DFT results

Calculations on S1 Sb1 Se1 (C2/m, monoclinic) with PBE+D3(BJ) yield a m<sub>h</sub>* (harmonic average over directions) of 0.351 m_e.
Calculations on Ba1 Lu1 Na3 Se4 (P-43m, cubic) (+1.5% strain along the [001] axis, no transverse cell relaxation) with PBEsol yield a m<sub>h</sub>* (harmonic average over directions) of 1.190 m_e, a ΔE vs. the undeformed cell of 0.875 meV/atom and a uniaxial stress σ (positive in tension) of 0.682 GPa.